bare W(110) slab, reaction Hf(OtBu)4 → C16H35HfO4* + H* (by C-H scission; Hf(OtBu)4 = tetrakis(tert-butoxo)hafnium) at a full inhibitor layer of acetic acid (bound by AcOH → C2H3O2* + ½ H2; 7.4 per nm²), less one molecule per cell,, in-plane cell area 1.48 nm² by r²SCAN+rVV10 => reacting C-H distance at the transition state 1.85 Å, reacting H-W distance at the transition state 1.82 Å, reacting C-W distance at the transition state 2.55 Å